{"compound": "Ag3ZnCd6Sr", "space_group": "Amm2", "method": "HSEsol+SOC", "electronic DOS in a window of about ±0.4 eV centered on the Fermi energy [states/eV per atom]": 0.355}
{"compound": "Co2RuW2Si4", "space_group": "P3m1", "method": "HSE06", "ΔHf [eV/atom]": -0.1}
{"compound": "BaZrPd2Sb2", "space_group": "P-3m1", "system": "-3% biaxial strain in the (0001) plane", "method": "MS-PBEl", "volume per atom [A^3/atom]": 24}
{"compound": "Ti2TaW6", "space_group": "C2/m", "method": "PET-OMat-S (machine-learned potential)", "lowest ω_opt(Γ) (< 0 if imaginary) [cm⁻¹]": 116.0}
{"compound": "Mn3Ge", "space_group": "P63/mmc", "system": "under 4 GPa", "method": "PBEsol+DMFT", "long-time d-shell moment in the paramagnet (maximum over sites) [μ_B]": 1.451, "maximum equal-time d-shell moment [μ_B]": 2.375, "m*/m_band": 3.360}
{"compound": "Mg4NiO5", "space_group": "C2/m", "system": "spins 120° spiral", "method": "PBEsol+U", "largest on-site spin moment [μ_B]": 1.659, "magnetic energy difference E − E(FM start) [meV per Ni atom]": 4.486}
{"compound": "K3TeO4F", "space_group": "P-43m", "method": "r2SCAN", "remark": "doubtful", "mh* (harmonic average over directions) [m_0]": 5.092}
{"compound": "Tl2CaSr2As4", "space_group": "C2/m", "method": "PET-MAD-S 1.6 (machine-learned potential)", "B0 [GPa]": 42}
{"compound": "BiZnK", "space_group": "P4/nmm", "method": "PBEsol", "volume per atom [A^3/atom]": 30}
{"compound": "ilmenite-type ZnTiO3", "space_group": "R-3", "system": "-1% uniaxial strain along [0001]", "method": "r2SCAN", "volume per atom [A^3/atom]": 10}
{"compound": "Ga8LaSr", "space_group": "C2/m", "method": "r2SCAN", "cell length a [Å]": 11.28, "lattice constant b [Å]": 4.462, "lattice parameter c [Å]": 8.933, "volumetric mass density [g/cm3]": 6.306, "avg. NN distance rNN [Å]": 2.711, "∠(a, c) of the conventional cell [deg]": 113.3}
{"compound": "SrLi2K2P2", "space_group": "R-3m", "system": "-1% biaxial strain parallel to (0001)", "method": "PBEsol", "volume per atom [A^3/atom]": 29}
{"compound": "MoZrTi2Se8", "space_group": "C2/m", "method": "HSE06", "remark": "doubtful: it includes the strain energy of another functional's geometry", "ΔHf [eV/atom]": -1.1}
{"compound": "CuMg7O8", "space_group": "R-3m", "method": "r2SCAN", "ΔHf [eV/atom]": -2.7}
{"compound": "BaWP3", "space_group": "C2/m", "method": "LDA", "electronic DOS in a window of about ±0.2 eV centered on the Fermi energy [states/eV per atom]": 0.378}
{"compound": "Mo2W3", "space_group": "Fmmm", "system": "-1.5% strain applied along the [001] axis", "method": "PBEsol", "volume per atom [A^3/atom]": 15}
{"compound": "CdLiKS2", "space_group": "C2/m", "method": "r2SCAN+rVV10", "ΔHf [eV/atom]": -1.2}
{"compound": "W5Al2", "space_group": "R-3m", "method": "PET-MAD-S 1.6 (machine-learned potential)", "ΔHf [eV/atom]": 0.1}
{"compound": "Pb3SnMn2", "space_group": "Fmm2", "system": "+1.2% biaxial strain parallel to (001)", "method": "PET-OMat-S (machine-learned potential)", "E_strain [meV atom⁻¹]": 1.723, "mean in-plane normal stress in the tension-positive convention [GPa]": 0.999}
{"compound": "Sn2InN", "space_group": "R3m", "method": "SG4", "volume per atom [A^3/atom]": 20}
{"compound": "Au4CuIn4", "space_group": "I-42m", "method": "HSE06", "electronic DOS in a window of about ±0.2 eV centered on the Fermi energy [states/eV per atom]": 0.273}
{"compound": "Mn4AuC2As", "space_group": "P-6m2", "method": "HISS", "calculated energy gap [eV]": 0.0}
{"compound": "ZrBa2GeO6", "space_group": "P4/mmm", "system": "ordered, space group P4/mmm, 67% unlike pairs", "method": "HSE06", "volumetric mass density [g/cm3]": 6.712, "avg. NN distance rNN [Å]": 2.137}
{"compound": "Ga3AlS4Br4", "space_group": "Cm", "method": "PET-OMAD-S+D3(BJ) (machine-learned potential)", "remark": "without LO-TO splitting", "ω_max(Γ) [cm⁻¹]": 451}